crystal, symmetry, case, functional, remark, work function [eV]
Ir2Ni, Immm, "(001) surface, 11.7 Å film", hybrid DFT (HSE06), -, 4.61
Ba2AuCu, Amm2, "(010) surface, 9.1 Å film", DFT-PBEsol, -, 2.74
PbTe2 (001), "Pa-3, no. 205", 3.8 Å thick film, DFT (LDA), doubtful, 4.40
IrAu2Zn5 (100), "I4/mmm, no. 139", 4.0 Å thick film, hybrid DFT (HSE06), "doubtful: the cells may differ in a second way, such as a distortion that only some of them made, so their differences needn't come from the stated change", 4.26
CaPtAl (100), "Pnma, no. 62", 14.2 Å thick film, DFT (r2SCAN), -, 4.09
Cr2Co (001), "I4/mmm, no. 139", 11.1 Å thick film, hybrid DFT (HSE06), doubtful, 4.96
IrPt3 (100), "P4/nmm, no. 129", 4.1 Å thick film, hybrid DFT (HSE06), -, 5.05
Sr4Mg3Ag (110), "P4/mmm, no. 123", 8.6 Å thick film, hybrid DFT (HSE06), -, 2.74
Pt5Al (110), "P4/mmm, no. 123", 9.8 Å thick film, MGGAC, -, 5.29
Ta4WRu, -, "thin film exposing the (110) face, thickness of about 9 Å, with substitution of the outermost Ru by Co", DFT-PBEsol, -, 4.53
IrAsTe (100), "Pmn21, no. 31", 13.8 Å thick film, TM, -, 4.85
HfZrNb2Sn2 (100), "I4mm, no. 107", 4.0 Å thick film, DFT-PBEsol, -, 4.13
Rh2In2Sn (10-10), "P-3m1, no. 164", 11.5 Å thick film, hybrid DFT (HSE06), -, 4.44
Au2Ga5, -, "thin film exposing the (001) face, thickness: approx. 10 Å, indexing: ordered cell", DFT-PBEsol, -, 4.29
La3NiSi3 (010), "Imm2, no. 44", 10.8 Å thick film, r2SCAN+rVV10, -, 3.66
CaFe2SiP, -, "thin film exposing the (100) face, thickness of about 8 Å, with substitution of the outermost Ca by Y", DFT-PBEsol, "doubtful: the cells may differ in a second way, such as a distortion that only some of them made, so their differences needn't come from the stated change", 4.29
SrSiAs2O8 (100), "C2/m, no. 12", 7.9 Å thick film, r2SCAN+D4, -, 7.53
Y3Pt2AgIn3 (10-10), "P-62m, no. 189", 20.0 Å thick film, WC, -, 3.49
V2CoPd, P4/mmm, "(110) surface, 7.4 Å film", HSE12s, -, 4.21
Cu2GeSSe2, Imm2, "(010) surface, 11.5 Å film", DFT-PBEsol, -, 4.89
Ni2CuAl4 (11-20), "R3m, no. 160", 6.9 Å thick film, DFT (r2SCAN), -, 4.29
RuPtNi2Al2, -, "thin film exposing the (110) face, thickness of about 8 Å, with substitution of the outermost Al by Cu", DFT-PBEsol, -, 5.07
IrCo2Ni, -, "thin film exposing the (11-20) face, ≈8-Å-thick layer", HISS, "doubtful: the run may have ended in a false, metastable or unconverged electronic or spin state", 4.36
Bi2Pd (110), "Fm-3m, no. 225", 11.9 Å thick film, DFT (r2SCAN), -, 4.20
FeCo2B, -, "thin film exposing the (010) face, thickness of about 10 Å, with substitution of the outermost Co by Ni", DFT-PBEsol, -, 4.56
Nb2WS4Se2, -, atomically thin sheet, DFT (LDA), doubtful, 6.22
Y2Ni2Ga (100), "Immm, no. 71", 8.3 Å thick film, DFT-PBEsol, -, 3.61
Sc5PSe4 (100), "I4/m, no. 87", 12.8 Å thick film, DFT (r2SCAN), -, 2.91
Mg3Y3Cu2Ga (10-10), "P-62m, no. 189", 6.4 Å thick film, hybrid DFT (HSE06), -, 3.03
Au3InGaSb, -, "thin film exposing the (100) face, roughly 8 angstroms thick, using the ordered phase's crystallographic axes, outermost indium atoms replaced by lead", DFT (r2SCAN), -, 3.80
NbPtSe2Te2, -, atomically thin sheet, WC, doubtful, 4.47
Hf3NbCN2 (010), "Imm2, no. 44", 9.0 Å thick film, r2SCAN+SOC, -, 3.09